Simulation summary

Ba₉Ca₃La₄Fe₈O₃₀ [P1] was studied in r2SCAN+U, where its electron mass (at 2° from the normal to the bc plane) equals 11 m_e and its electron mass (at 2° from b) equals 14 m_e. La₆Al₂SiS₁₄ [P3] was studied in r2SCAN, where its electron mass (in the ab plane) equals 1.2 m_e and its electron mass (along c) equals 0.85 m_e. Within r2SCAN+U+rVV10, CsAg₂MoBr₈ [P-1] is found to have an electron mass (at 9° from [1−1−1]) of 0.79 m_e, an electron mass (at 22° from the normal to the ac plane) of 2.0 m_e and an electron mass (at 20° from [101]) of 33 m_e. NdErSe3 [Cmcm] was studied in r2SCAN+rVV10, where its electron mass (along a) equals 0.39 m_e, its electron mass (along c) equals 0.63 m_e and its electron mass (along b) equals 0.81 m_e. Within r2SCAN, Bi₃GaO₆ [P2₁/c] is found to have an electron mass (at 16° from c) of 0.51 m_e, an electron mass (at 16° from the normal to the bc plane) of 1.2 m_e and an electron mass (along b) of 2.1 m_e. K₂MgSnO₄ [I-4] was studied in r2SCAN, where its electron mass (in the ab plane) equals 0.47 m_e and its electron mass (along c) equals 0.43 m_e. Within r2SCAN+rVV10, Cs₃PaPu₃Se₈ [R-3m] is found to have an electron mass (in the ab plane) of 31 m_e. Within r2SCAN+rVV10, Na₂Pt(OH)₆ [P-3] is found to have an electron mass (in the ab plane) of 1.8 m_e and an electron mass (along c) of 1.2 m_e. ordered Cs₀.₈Rb₀.₂H [R-3m] was studied in r2SCAN+rVV10, where its electron mass (in the ab plane) equals 0.47 m_e and its electron mass (along c) equals 0.57 m_e. Within r2SCAN+rVV10, C12H22Si2 [P21/c] is found to have an electron mass (at 7° from the normal to the ab plane) of 6.9 m_e, an electron mass (along b) of 8.3 m_e and an electron mass (at 7° from a) of 24 m_e. Within r2SCAN, PbBiO2I [I4mm] is found to have an electron mass (in the ab plane) of 0.26 m_e and an electron mass (along c) of 2.4 m_e. RhO(OH) [Pmn2₁] was studied in r2SCAN, where its electron mass (along a) equals 1.7 m_e, its electron mass (along b) equals 1.7 m_e and its electron mass (along c) equals 2.1 m_e. Within r2SCAN+U, NaFeZr₂F₁₁ [C2/m] is found to have an electron mass (along c) of 3.5 m_e and an electron mass (normal to the bc plane) of 8.4 m_e. CsMoO₂F₃ [Imma] was studied in r2SCAN, where its electron mass (along b) equals 2.7 m_e, its electron mass (along a) equals 3.0 m_e and its electron mass (along c) equals 37 m_e. Within r2SCAN, RbNi(CN)2Br [I4/mmm] is found to have an electron mass (in the ab plane) of 26 m_e and an electron mass (along c) of 2.4 m_e. Within r2SCAN+rVV10, La₂MgS₄ [Pnma] is found to have an electron mass (along b) of 0.60 m_e, an electron mass (along c) of 2.1 m_e and an electron mass (along a) of 2.6 m_e. SrAuScTe₃ [P2₁/m] was studied in r2SCAN+rVV10, where its electron mass (at 7° from the normal to the bc plane) equals 0.28 m_e, its electron mass (along b) equals 0.43 m_e and its electron mass (at 7° from c) equals 1.6 m_e. FeF₃ [C2/m] was studied in r2SCAN+U+rVV10, where its electron mass (along [10−1]) equals 31 m_e. Within r2SCAN+rVV10, C₂H₁₀ClN₂O₂P [P2₁] is found to have an electron mass (at 7° from [10−1]) of 0.74 m_e, an electron mass (along b) of 2.6 m_e and an electron mass (at 21° from [101]) of 5.0 m_e. Within r2SCAN+rVV10, Y₆CoI₁₀ [P-1] is found to have an electron mass (at 19° from [10−1]) of 8.4 m_e, an electron mass (at 13° from [1−11]) of 9.1 m_e and an electron mass (at 17° from the normal to the ac plane) of 21 m_e. MoO₂ [R3m] was studied in r2SCAN+U+rVV10, where its electron mass (in the ab plane) equals 0.39 m_e. Sr₂PdIrO₆ [C2/m] was studied in r2SCAN, where its electron mass (at 27° from the normal to the ab plane) equals 2.8 m_e, its electron mass (along b) equals 3.3 m_e and its electron mass (at 6° from [10−1]) equals 9.0 m_e. Na₂UHfN₄ [P2/m] was studied in r2SCAN, where its electron mass (along b) equals 1.4 m_e, its electron mass (at 12° from a) equals 2.9 m_e and its electron mass (at 12° from the normal to the ab plane) equals 9.4 m_e. Within r2SCAN+U, Sr₂La₂MgMnO₈ [C2/m] is found to have an electron mass (along b) of 0.24 m_e and an electron mass (along a) of 42 m_e. Within r2SCAN+rVV10, C17H18N2O [P-1] is found to have an electron mass (at 19° from a) of 6.6 m_e, an electron mass (at 23° from the normal to the ab plane) of 22 m_e and an electron mass (at 18° from b) of 24 m_e. Within r2SCAN+rVV10, Li₂ScNpCl₈ [P2/m] is found to have an electron mass (along b) of 0.63 m_e, an electron mass (along a) of 21 m_e and an electron mass (normal to the ab plane) of 38 m_e. La6N3S4Cl [Pnma] was studied in r2SCAN, where its electron mass (along b) equals 0.94 m_e, its electron mass (along a) equals 1.5 m_e and its electron mass (along c) equals 1.7 m_e. Pr₂NiO₄ [Cmce] was studied in r2SCAN+U, where its electron mass (along c) equals 0.57 m_e, its electron mass (along a) equals 0.76 m_e and its electron mass (along b) equals 2.7 m_e. Within r2SCAN+rVV10, KSe₃ [C2] is found to have an electron mass (at 14° from [10−1]) of 0.35 m_e, an electron mass (at 5° from [101]) of 0.94 m_e and an electron mass (along b) of 1.6 m_e. Within r2SCAN+rVV10, C₁₅H₁₁NOS₂ [P-1] is found to have an electron mass (at 2° from a) of 2.1 m_e, an electron mass (at 13° from [011]) of 18 m_e and an electron mass (at 4° from [01−1]) of 36 m_e. Ag₂ZnSnCl₆ [R3] was studied in r2SCAN, where its electron mass (in the ab plane) equals 1.1 m_e and its electron mass (along c) equals 0.70 m_e. C₁₀H₁₅NO₂S [P2₁] was studied in r2SCAN+rVV10, where its electron mass (along b) equals 16 m_e and its electron mass (along c) equals 24 m_e.